Simulation summary

Si2GeSn [R3m] / DFT-PBEsol / cell length a 4.064 Å / c-axis lattice parameter 20.11 Å / crystallographic density Dx 4.288 g/cm^3 / average distance from each atom to its closest neighbor 2.446 Å / shortest distance between non-H atoms 2.389 Å
(10-10)-oriented 2H-indium arsenide surface, 14.9-Å-thick slab / DFT-PBEsol / E_vac − E_CBM 4.46 eV [experiment: InAs (zincblende, F-43m): electron affinity 4.92 eV (298 K)]
CsCaCl3 [Cmmm], neutral Cs vacancy, under -1.5% of biaxial strain in the (110) plane (on the ordered crystal's own axes), 30-atom cell / DFT-PBE / average outward displacement of the defect's nearest neighbors 0.111 Å / maximum displacement of a host atom from its unrelaxed position 0.184 Å
hexagonal MoRu3 [P6_3/mmc], neutral Mo vacancy (VMo), Mo-rich environment, 24 atoms per supercell / PET-OMAD-S (machine-learned potential) / E_form 3.97 eV